Formula; Symmetry; Case; Theory; Result
CuAl₈; #139; (110) slab, 11.9 Å thin film; HSE06; theoretical band gap 0.0 eV
pyrite-type SnO₂; #205; -; WC; 50th-percentile optical transition energy 7.202 eV
Sc₃SiSe₂; #15; neutral H interstitial (Hᵢ), periodic cell with 36 atoms; r²SCAN; displacement d_max of the most displaced host atom 0.129 angstrom
ScTiRu₆B; #216; -; r²SCAN; "average DOS within approximately ±0.4 eV of the Fermi level 1.137 states/eV per atom; formation energy referenced to the Fm3̄m phases of Sc₂Ru₆B and Ti₂Ru₆B 9.624 meV/atom"